Simulation summary

| Formula | Space group | Functional | Mean atomic volume [Å^3/atom] |
|---|---|---|---|
| TlAg4Mg8Ga3Se16 | P-4m2, #115 | HSEsol | 25.5 |
| Al2C | P63/mmc, #194 | r2SCAN | 13.1 |